Computed values

a mean-field microkinetic model on RPBE//rev-vdW-DF2 (worse than guessing on published processes) run on thermal Cu(dmap)2/O₂/NH₃ ALD process for Cu on Cu(111), doses: 10 Pa for 2 s then 100 Pa for 10 s then 100 Pa for 10 s, with 5 s purges, dmap: 1-dimethylamino-2-propoxide (remark: this model missed its lab check; deposition by the precursor itself is probably false at low temperatures; the precursor already loosens a ligand as it lands; the model has no sink for the precursor's carbon, so any that stays limits growth; saturation is unsure, as dense layers rebuild the surface; no growth of Cu, with solid Cu2O favoured; that may be false, as this functional puts deposition too far uphill) finished: net Cu atom uptake per ALD cycle at 100 °C = 0.00 atoms/nm²